Experiment gives VSb2O5 (C2/c) a density of 5.12 g/cm³ (stibivanite). We ran r²SCAN+U on stibivanite (VSb₂O₅) (C2/c) and found that its density is 5.08 g/cm³ and its energy above competing phases is 40 meV/atom.
When CeBC3 (Pbam) is calculated with PBE, the density is 5.79 g/cm³, the energy above competing phases is 47 meV/atom, the cohesive energy is 7.07 eV/atom and the states at Fermi level is 0.86 per eV per atom.
Experiment gives BPO4 (I-4) a density of 2.81 g/cm³. When boron phosphate (Pc) is calculated with r2SCAN, the density is 2.82 g/cm³, the energy above competing phases is 7 meV/atom and the cohesive energy is 5.96 eV/atom.
We ran LDA on Bi₂NiTi₅ (I4/mcm) and found that its density is 8.73 g/cm³ and its states at Fermi level is 1.42 per eV per atom.
We ran r2SCAN on MgLi₂Ge (F4̄3m) and found that its density is 2.80 g/cm³, its energy above competing phases is 10 meV/atom and its cohesive energy is 2.56 eV/atom.
We ran PBE on monoclinic bismuth antimonate (C2/c) and found that its density is 7.88 g/cm³, its energy above competing phases is -74 meV/atom and its cohesive energy is 4.28 eV/atom.
As measured, SrCoO3 (perovskite, Pm-3m) has a density of 5.605 g/cm³ (from unit-cell volume). We ran r²SCAN+U on strontium cobaltite (P4₂/mnm) and found that its density is 5.66 g/cm³, its energy above competing phases is 57 meV/atom and its states at Fermi level is 0.23 per eV per atom.
In the lab, ReCl5 (P21/c) shows a density of 3.98 g/cm³. When ReCl5 (C2/c) is calculated with r²SCAN+rVV10, the density is 4.21 g/cm³, the energy above competing phases is 25 meV/atom and the cohesive energy is 3.26 eV/atom.